Calculated properties

(0 1 0) TaNb₂N₃ surface (space group Amm2), 4.4-Å-thick slab / DFT (PBEsol) / mean nearest-neighbor separation 2.100 Å / film thickness t from the outermost nuclear positions 2.763 Å / minimum nearest-neighbour distance 2.051 Å